Within r2SCAN, an H atom (neighbours Zn at 1.64 Å (which has 3 O), Ga at 1.66 Å (4 O), In at 2.23 Å (4 O); nearest O at 2.33 and 2.48 Å) at an O vacancy with one H 3.6 Å away (charge 0; as H on metal; the missing O was bonded to 1 In, 1 Ga and 1 Zn; the metals nearest to the vacant site are In at 1.9 Å, In at 2.0 Å, In at 2.1 Å, In at 3.3 Å and In at 3.8 Å) in amorphous In-Ga-Zn oxide (In:Ga:Zn = 2:1:2) (remark: a learned potential made the glass; this form is never the stable one in HSE06) is found to have a site-projected s spin magnetisation (PAW sphere) of 0.005 electrons. Within r2SCAN, a Ga atom (bonded to 4 O; 3.28 Å from the defect) at an O vacancy holding one H (charge -1; as H on metal; the missing O was bonded to 2 In and 1 Zn; nearest metals In at 1.8 Å, In at 1.9 Å, Zn at 2.2 Å, Ga at 3.3 Å and Zn at 3.5 Å) in melt-quenched amorphous InGaZnO4 (quench rate 3 K/ps) (remark: not checked against measurements; a learned potential made the glass; it may ionize in a larger cell; metals trap two of the electrons, and in HSE06 such forms are almost never as stable as charge +1; without the cell's charged background, about 0.2 eV higher per unit of positive charge; with the core hole its sign may differ) is found to have a Ga 1s XPS binding energy shift (initial-state approximation) referenced to the mean of all Ga sites in the defect-free film of -0.02 eV and an initial-state ΔBE(Ga 1s) vs. the same atom without the defect of -0.02 eV. a single Mo adatom on Ir(111) with a quarter monolayer of S was studied in PBEsol (remark: the same calculation in r2SCAN+rVV10 missed its lab check on metal adatoms; the adatom is metastable, as it's lower once it enters or rearranges the surface; the added element's arrangement is assumed), where its adsorption energy relative to the free atom (negative = bound) equals -5.567 eV. Within r2SCAN+rVV10, the reaction Zr* + 4 F* + Hhfac(g) → Zr vacancy + ZrF3(hfac)(g) + HF(g) at a top Zr atom (originally bonded to 6 F; already out on the surface, 6.4 Å from its lattice site) on fluorinated monoclinic ZrO2(-111), with 18.0 F per nm² (in a rebuilt form of the surface, 1.33 nm² cell) (remark: this method missed its lab check on which materials etch; the surface has many rebuilt forms, and lower ones may exist; the surface is metastable, as it has a lower form) is found to have an energy change of the overall reaction per etched atom of 2.44 eV. F substituting for O in a stack of a-HfO2 and a-SiO2 between TiN(001) electrodes, with 1.7 extra O per nm² (7.5 Å from the electrode's outer plane at interface 1 (with the amorphous HfO2), in the amorphous HfO2, at a site bonded to 3 Hf, 8.6×10¹³ per cm²) was studied in r2SCAN (remark: one site in one model; includes a wider rearrangement of the stack; not checked against measurements), where its E_f at the electrode's EF (F2 and O2 molecule references) equals 1.30 eV. Within transition-state theory on r2SCAN+rVV10, the ligand transfer F* + SnCl4 → Cl* + SnFCl3, which hands Cl to a top La atom (originally bonded to 9 F) on LaF3(0001) (A = 1.33 nm² per surface cell) (remark: this method missed its lab check on barriers; a lower path may exist; the products lie above the transition state) is found to have a lg(r/s⁻¹) per free surface site at 250 °C, starting from the gas at a pressure of 1 Torr of 2.7, a lg(r/s⁻¹) per free surface site at 350 °C, starting from the gas at a pressure of 1 Torr of 2.3, a log10 k (k in s⁻¹) at 150 °C, starting from the adsorbed state of 1.0, a log10 k (k in s⁻¹) at 250 °C, starting from the adsorbed state of 3.1 and a log10 k (k in s⁻¹) at 350 °C, starting from the adsorbed state of 4.5. 3.0×10²¹ cm⁻³ Mg-doped SiC (polytype 4H, P63mc, Si-site dopant fraction 6.25%) (dopants: neutral and periodic, site: quasi-cubic, neighbors: 4 C, lattice: undoped r2SCAN, site symmetry: 3m, SOC: off) was studied in TASK on r2SCAN geometries (remark: not checked against measurements; another form is close in energy, and other methods may prefer it), where its CBM energy of the doped crystal relative to the pristine CBM, after alignment at the host cores equals 0.127 eV, its Bloch spectral weight of the CB edge equals 96 %, its fraction of the conduction band edge state on magnesium equals 0.9 % and its CBM exchange splitting ΔEex (minority − majority) equals 0.015 eV. Cr solute in cubic trinickel silicide (Pm-3m, no. 221) (chemical potentials bounded by the elemental phases or spontaneous vacancy formation, competing compounds not considered) was studied in optB86b-vdW on r2SCAN geometries (remark: the same calculation in r2SCAN missed its lab check; this route is in doubt), where its Ni-rich equilibrium activation enthalpy of diffusion via V_Ni, with its most stable site as the zero of energy equals 3.10 eV and its equilibrium activation energy Q for diffusion via Ni vacancies in the Si-rich limit, measured from its lowest-energy site equals 1.88 eV. Within r2SCAN+rVV10, the reaction Sn-O + H2 → Sn-H + H-O of one molecule with one Sn-O bond in amorphous ZnSnO3 (at one 2.09 Å bond picked as typical, with the attacked Sn bonded to 6 O, and the leaving O to 2 Sn and 1 Zn at angles of 98° and 108° to the bond, at the transition state) (remark: a learned potential made the glass; other bonds change too; reducing the cations instead may be far more favourable) is found to have an atoms-in-molecules (AIM) charge on the Sn undergoing attack of 2.48 e, a Bader charge on the leaving O atom of -1.27 e, a Bader charge on the attacking H atom of the molecule of -0.27 e and an AIM charge on the hydrogen atom being transferred of 0.30 e. Within r2SCAN, an O atom (bonded to 1 Ga and 2 Zn; 2.85 Å from the defect) at an O vacancy holding two H (charge 0; as two H on metals; the missing O was bonded to 1 Ga and 3 Zn; nearest metals Ga at 1.6 Å, Zn at 2.1 Å, Zn at 2.2 Å, Zn at 3.0 Å and Zn at 3.5 Å) in amorphous Ga-Zn oxide (Ga:Zn = 1:5) (remark: not checked against measurements; a learned potential made the glass; includes a lasting rearrangement of the glass; with the core hole its sign may differ) is found to have an O 1s XPS binding energy shift (initial-state approximation) referenced to the mean of all O sites in the defect-free film of -0.17 eV and an initial-state ΔBE(O 1s) vs. the same atom without the defect of 0.03 eV. A freestanding (111) thin film (t = 1 nm) of cubic nickel (Fm-3m, no. 225) (5-atomic-layer-thick film) was studied in RPBE on rescaled PBEsol geometries, where its Fermi-level DOS per atom equals 1.80 states/(eV atom). polar orthorhombic (Pca21) Hf0.5Zr0.5O2 with Y on 6.25% of the cation sites and Ta on 6.25% of the cation sites ((001) film at -2% biaxial strain, one quasi-random Hf14Zr14Y2Ta2O64 cell) was studied in r2SCAN+rVV10, where its mean bond distance of Ta to its bonded neighbours equals 2.036 Å. Within HISS, a Ni interstitial defect in alpha-aluminum oxide (R-3c, no. 167) (spin state with total moment 2 μB for defect charge +2 and 1 μB for defect charge +1) is found to have a configuration coordinate displacement ΔQ for the +2/+1 transition of 1.42 amu^½ Å and a ΔR_max between charge states +2 and +1 of 0.16 Å. A Pt interstitial defect in α-gallium nitride (charge +3, spin 1/2, about C1 symmetry, nucleus: Ga with 4 N at 1.82 to 2.08 Å and 1 Pt at 2.40 Å, 2.4 Å from the atom with the most spin) was studied in r2SCAN on HSE06 geometries (remark: this charge is never the stable one), where its e²qQ/h for ⁶⁹Ga equals -59.1 MHz and its N↑ − N↓ in the atom's Voronoi cell equals -0.004 electrons. Substitutional vanadium on the Si site in sinoite (disilicon dinitride oxide) (charge 0, spin 1/2, about C1 symmetry, nucleus: Si with 1 O at 1.62 Å and 3 N at 1.70 to 1.73 Å, 3.01 Å from the atom with the most spin) was studied in PBEsol on HSE06 geometries, where its N↑ − N↓ in the atom's Voronoi cell equals 0.005 electrons. a Ga vacancy near the interface of pseudomorphic Al0.5Ga0.5N on GaN(0001) (4.1 Å into the Al0.5Ga0.5N from interface 1, the Ga face, (0001), of GaN against Al0.5Ga0.5N, at a site bonded to 4 N) was studied in r2SCAN (remark: one site in one model; the same calculation in HSE06 missed its lab check), where its effective correlation energy U for defect charge q = -1 equals 0.43 eV and its effective correlation energy U for defect charge q = -2 equals 0.32 eV. the reaction Ru(PhEt)(chd)(g) + 1/2 O2(g) → Ru(s) + PhEt(g) + C6H6(g) + H2O(g) (PhEt: ethylbenzene, chd: 1,3-cyclohexadiene) was studied in RPBE//rev-vdW-DF2 (remark: this method missed its lab check, putting depositions too far uphill), where its E_elec(products) − E_elec(reactants) equals -3.75 eV, its ΔG_rxn (200 °C, each gas at 1 bar) equals -4.99 eV, its ΔG_rxn (300 °C, each gas at 1 bar) equals -5.24 eV and its ΔG_rxn (400 °C, each gas at 1 bar) equals -5.49 eV. Within r2SCAN, an In atom (bonded to 5 O; 3.46 Å from the defect) at an O vacancy (charge 0; the missing O was bonded to 4 In; nearest metals In at 1.8 Å, In at 2.1 Å, In at 2.2 Å, In at 2.8 Å and In at 3.5 Å) in a-In–Ga–Zn–O with cation ratio In:Ga:Zn = 4:1:1 (remark: not checked against measurements; a learned potential made the glass; includes a lasting rearrangement of the glass; with the core hole its sign may differ) is found to have an In 1s XPS binding energy shift (initial-state approximation) referenced to the mean of all In sites in the defect-free film of 0.38 eV and an initial-state ΔBE(In 1s) vs. the same atom without the defect of 0.02 eV. Within optB88-vdW//rev-vdW-DF2, the SiHN(CH3)2* fragmentation step giving N(CH3)2* + SiH* on a CoSi2(110) slab with an Co/Si mixed termination (remark: not checked against measurements) is found to have a reaction energy at infinite separation of the adsorbed species of -0.49 eV. Within HSE06, C substituting for O near the a-HfO2/a-InGaZnO4 interface (6.7 Å deep in a-InGaZnO4, measured from interface 1) (remark: one site in one model; one charge is only metastable; includes a wider rearrangement of the stack; an unsure charge correction; this method missed its lab check) is found to have a trap energy ET − EV for the +6/+4 transition, with respect to the a-InGaZnO4 valence band of 3.72 eV. An In atom (neighbours O at 2.12, 2.17, 2.18, 2.22 and 2.38 Å; H at 1.95 Å; nearest metal In at 3.06 Å; 1.92 Å from the defect) at an O vacancy holding one H (charge +1; as H on metal; the missing O was bonded to 3 In; nearest metals In at 1.9 Å, In at 2.0 Å, In at 2.1 Å, In at 3.6 Å and In at 3.7 Å) in amorphous indium-zinc oxide (5:1 In:Zn) was studied in LAK on r2SCAN geometries (remark: such values missed their lab check, which had only other elements; a learned potential made the glass), where its QCC C_Q for In-115 equals 172 MHz and its EFG asymmetry parameter η equals 0.19. Within DD-PBE0, an O vacancy in amorphous In-Ga-Sn-Zn oxide (In:Ga:Sn:Zn = 2:1:1:2) (per-site values, averaged) (remark: a learned potential made the glass; not checked against measurements; only 11 of 24 sites gave a value; in r2SCAN it would probably ionise first at most sites; a larger cell would probably lower r2SCAN's barrier at most sites) is found to have a minimum single-hop barrier for vacancy migration, q = 0 of 2.00 eV. Within a mean-field microkinetic model on r2SCAN+rVV10//rev-vdW-DF2 (worse than guessing on published processes), thermal ALD of Pt on Pt(111) from Pt(CH2CHCH2)2, then O2 (doses: 10 Pa for 2 s then 100 Pa for 10 s, with 5 s purges) (remark: this model missed its lab check; the precursor already loosens a ligand as it lands; the model has no sink for the precursor's carbon, so any that stays limits growth; self-limited growth; growth that counts as self-limited may still rise with the dose) is found to have a net growth per cycle (GPC) of Pt at 400 °C of 8.5 atoms/nm². An O atom (neighbours Ga at 1.88 Å (which has 4 O), Ga at 1.88 Å (5 O), Ga at 2.05 Å (6 O)) in amorphous gallium-zinc oxide (5:1 Ga:Zn) (defect-free, quenched sample 2, rearranged to a lower-energy structure, broadened by 1 eV, energy axis aligned to the experimental ZnO peak) was studied in r2SCAN with half a core hole (remark: such values missed their lab check; a learned potential made the glass), where its E_onset (O K-edge, σ = 0.25 Mb) equals 532.79 eV, its spectral centroid Ec of the oxygen K-edge absorption in the range 528 to 548 eV equals 539.11 eV, its oxygen K-edge absorption peak energy (1st of 2 peaks) equals 536.8 eV and its E_peak (O K-edge XAS, 2nd of 2 peaks) equals 544.8 eV.